Within HSE06, as a correction to r2SCAN+rVV10, the (001) face of beta-tellurium dioxide is found to have an ionization energy of the lowest-energy surface (HSE06) of 6.34 eV and an E_vac − EC (HSE06) of 3.00 eV.